Calculated properties

Q: What does PBEsol give for an atomically thin sheet of InAl5Te3Se3 (+1% biaxial strain in its plane)?
A: The orientationally averaged effective hole mass (harmonic average) is 2.107 m_0, the strain energy is 1.579 meV/atom and the average in-plane stress (tensile positive) is 0.758 N/m.

Task: estimate the vdW-DF-cx result for spinel Ga2CoO4.
Answer: computed bandgap 0.62 eV
Experimentally, Ga2CoO4 (Fd-3m) has an optical gap of 3.55 eV (spinel, single crystal, pseudo-direct, optical absorption).